Simulation summary

* Bi3InPd4Ba2 (P-4m2): r2SCAN+rVV10 resistivity times mean free path along worst axis 42.1 ×10⁻¹⁶ Ω m²
* ScMoC2 (R-3m): r²SCAN resistivity times mean free path along worst axis 11.6 ×10⁻¹⁶ Ω m²
* Ga2Ti (Cmmm): r²SCAN resistivity times mean free path along worst axis 25.5 ×10⁻¹⁶ Ω m²
* ordered HfPdCuIn0.5Ga0.5 (P-4m2): r²SCAN resistivity times mean free path along worst axis 19.3 ×10⁻¹⁶ Ω m²
* SrCoSn2 (Cmcm): r²SCAN resistivity times mean free path along worst axis 71.4 ×10⁻¹⁶ Ω m²
* La2Rh3PdSn2 (P3m1): r²SCAN resistivity times mean free path along worst axis 23.2 ×10⁻¹⁶ Ω m²
* PuS (R-3m): r²SCAN resistivity times mean free path along worst axis 247 ×10⁻¹⁶ Ω m²
* Ga4CoLa (Cmcm): r²SCAN resistivity times mean free path along worst axis 38.7 ×10⁻¹⁶ Ω m²